When Ba3Mg2Al7 [R-3m] is calculated with r2SCAN meta-GGA, the DOS at the Fermi level is 0.43 per eV per atom. When Er5Pt3 [P6_3/mcm] is calculated with r2SCAN meta-GGA, the DOS at the Fermi level is 0.81 per eV per atom. When CeNi2Sn2 [P4/nmm] is calculated with r2SCAN meta-GGA, the DOS at the Fermi level is 0.65 per eV per atom. We ran r2SCAN+rVV10 on Rb3Ce3GeS8 [R-3m] and found that its DOS at the Fermi level is 0.92 per eV per atom. When Hf4MnCuP2 [Pm] is calculated with r2SCAN meta-GGA, the DOS at the Fermi level is 0.39 per eV per atom. When La2YCoIn [P4/mmm] is calculated with r2SCAN meta-GGA, the DOS at the Fermi level is 0.87 per eV per atom. We ran r2SCAN meta-GGA on MoAs [P-6m2] and found that its DOS at the Fermi level is 0.42 per eV per atom. We ran r2SCAN meta-GGA on Fe3Al [P4/mmm] and found that its DOS at the Fermi level is 0.46 per eV per atom.